Simulation summary

* monoclinic HfO2 (space group P21/c), Hf-site W adjacent to an O vacancy defect, charge +1, spin 1/2, on the O site with 4 Hf at a mean 2.20 Å, about C1 symmetry, nucleus: Hf with 7 O at 2.03 to 2.25 Å, 3.34 Å from the atom with the most spin: r2SCAN on HSE06 geometries (remark: hardly checked against measurements for such a metal; the isotropic part lacks core polarization) isotropic ¹⁷⁷Hf hyperfine coupling a 11.1 MHz, axial ¹⁷⁷Hf hyperfine coupling b (A∥ = a + 2b) 0.46 MHz